Crystal, Symmetry, Case, Functional, Remark, Result, measured
Pt2ZnGe, P21/m, -, r2SCAN, -, unit-cell edge length a 5.475 Å; b 3.801 Å; unit-cell edge length c 6.469 Å; density 13.03 g/cm3; average nearest-neighbour interatomic distance 2.534 Å; average distance from Ge to its 6 nearest neighbors 2.524 Å, -
RhCoZnSn (110) surface, "F-43m, no. 216", 8.6 Å thick film, HSE06, -, calculated bandgap 0.00 eV, -
NaYPO4F, "C2/m, no. 12", "Ca on the Y site, 1 out of 4", vdW-DF-cx, -, net magnetic moment of the simulation cell (spin only) 0.999 μ_B; maximum local spin moment 0.126 μ_B, -
CaCoSi, "P4/nmm, no. 129", "Au on the Co site, 1 out of 8", mBEEF, -, electronic density of states near the Fermi level (within about 0.4 eV) 0.514 states/eV per atom, -
Ti4C3N, "Pm-3m, no. 221", "O on the N site, 1 out of 4", MACE-MPA-0 (machine-learned potential), -, substitution energy -2.05 eV, -
V2WMoS8, "P-6m2, no. 187", "neutral interstitial Li atom, 36-atom simulation cell, with respect to the elemental phases", HSE06+D3(BJ), doubtful: it includes the strain energy of another functional's geometry, formation energy -2.20 eV, -
MgCN2, -, "(11-20) film, ~8 Å thick", LDA, -, electron affinity χ 2.20 eV, -
MoW3Si4Ge4, "Immm, no. 71", -, optPBE-vdW, -, electronic density of states near the Fermi level (within about 0.4 eV) 0.193 states/eV per atom, -
Ba5Sr4Ca4, "P-1, no. 2", "Y on the Sr site, 1 out of 8", HSE06, -, substitution energy 0.81 eV, -
KHBr2 (11-20) surface, "P63/mmc, no. 194", 7.7 Å thick film, r2SCAN+rVV10, -, electron affinity χ 1.31 eV, -
HfFeNiSi2, "I-4m2, no. 119", -, PET-OMat-S (machine-learned potential), -, elastic stiffness constant C44 100.2 GPa; Poisson's ratio (Hill) 0.283; polycrystalline longitudinal sound velocity 6.051 km s⁻¹; polycrystalline shear wave velocity 3.327 km s⁻¹; Debye temperature Θ_D from the average sound velocity 463.9 K, -
Ti5Se4, I4/m, -, rev-vdW-DF2, -, electronic density of states near the Fermi level (within about 0.4 eV) 0.787 states/eV per atom, -
TaMo2N3 (10-10) surface, "P-31m, no. 162", 12.9 Å thick film, HSE06, -, electronic density of states near the Fermi level (within about 0.2 eV) 0.337 states/eV per atom, -
SrRuPb2O6 (001) surface, "P21/c, no. 14", 16.6 Å thick film, SevenNet-l3i5 (machine-learned potential), -, E_surf 0.47 J/m², -
WRh2Cu (100) surface, "I4/mmm, no. 139", 3.9 Å thick film, r2SCAN+SOC, -, workfunction 5.01 eV, -
Ti2ZnN, "P63/mmc, no. 194", "W on the Ti site, 1 out of 16", r2SCAN, -, unit-cell edge length a 2.995 Å; unit-cell edge length c 13.34 Å; mean distance between the dopant and its 3 nearest neighbours 2.106 Å; atomic volume change ΔΩ/Ω_0 -0.384 %, -
BeZn4S5, I-4m2, "In substituting for Zn (site 2 of 2), 1 in 20", r2SCAN+D3(BJ)-ATM, doubtful: it includes the strain energy of another functional's geometry, substitution energy 2.30 eV, -
Sc3FeC4, "Immm, no. 71", -, PBEsol, -, calculated bandgap 0.00 eV, "band gap 0 eV (a metal, no gap)"
IrGaAl4 (010) surface, "I41/amd, no. 141", 6.3 Å thick film, r2SCAN, -, E_surf 1.44 J/m², -
FeCoNiAl, F-43m, -, HSE06, -, electronic density of states near the Fermi level (within about 0.4 eV) 0.277 states/eV per atom; spin polarization P close to the Fermi level -24.28 %; maximum local spin moment 3.530 μ_B, -
Ag2Al2SSe3, "C2, no. 5", -, PBEsol, -, directional harmonic mean hole mass ⟨1/m_h*⟩⁻¹ 0.412 m0; shear modulus (VRH average) 17.79 GPa; E_VRH 47.86 GPa; 50th-percentile optical transition energy 5.148 eV; Poisson's ratio (Hill) 0.345; polycrystalline longitudinal sound velocity 3.939 km s⁻¹, -
YRh2B2C (100) surface, "I4/mmm, no. 139", 5.6 Å thick film, LDA, -, workfunction 4.54 eV, -
CaZn2GaAl (100) surface, "I-4m2, no. 119", 6.1 Å thick film, r2SCAN, -, average nearest-neighbour interatomic distance 2.617 Å; height difference between the highest and lowest nuclei in the film 4.253 Å; shortest interatomic distance d_min 2.406 Å, -
Sr2CdPAs (110) surface, "Cmc21, no. 36", 12.6 Å thick film, PBEsol, -, E_surf 0.95 J/m², -